Calculated properties

CaZr(SO4)3 in #161 / HSE06 / magnetic moment 0.00 μB per atom
AgGe3Te4 in #6 / r²SCAN / bulk modulus 37 GPa
tetragonal Sr2NiMoO6 / r2SCAN+U+rVV10, without spin-orbit coupling, at 300 K / density-of-states mass of the electrons 5.77 mₑ / density-of-states mass of the holes 5.61 mₑ
β-NiC2O4, neutral O vacancy / r2SCAN+U / change of the net moment by a vacancy 0.00 μB
Na2PdF5(001) in #14 / HSE06, as a correction to r2SCAN+rVV10 (remark: about 1.2 eV more on a face of like energy) / ionisation energy by HSE06 6.87 eV / electron affinity by HSE06 at the most stable face 3.85 eV
La3Rh4P4(105) in #71 / r²SCAN / work function 3.61 eV
Lu2V2O7 in #12 / HSE06 / computed band gap 1.19 eV
In2TiO5 in #62 / r²SCAN / volume 11.9 Å³ per atom
BaZr(BO3)2 in #148 / r²SCAN / hole self-trapping energy 0.74 eV / depth of the self-trapped hole's level 2.06 eV / depth of the level of a hole self-trapped on O 2.06 eV
Sr16Co7InNb8O48(111) in #225, without spin polarization / r2SCAN+U / surface energy 1.76 J/m²
Ta7S12 in P-31m / r2SCAN+rVV10 / formation energy -1.25 eV per atom
Pd2BiTe in P-6m2 / r²SCAN / volume 22.2 Å³ per atom
Ti6Ge5 in Ibam / r²SCAN / magnetic moment 0.00 μB per atom
In2GeTe4 in I-4, (112) surface / r²SCAN (remark: may be polar) / surface energy 0.22 J/m²
CdAlBiTe in #160 / r²SCAN / magnetic moment 0.00 μB per atom
SrNi2(PO4)2 in #2 / r2SCAN+U / largest atomic moment 1.71 μB / magnetisation 0.00 T / lead of parallel spins over the best other order -3 meV per magnetic atom